Simulation summary

PdPbF6 in R-3, O substituting for F, 1 in 24; vdW-DF-cx; computed largest energy gap near the Fermi level 0.406 eV; computed occupied-unoccupied gap 0.144 eV
CdZn2S2Te in Imm2, #44; DD-RSH-CAM; computed largest energy gap near the Fermi level 1.843 eV; computed occupied-unoccupied gap 1.843 eV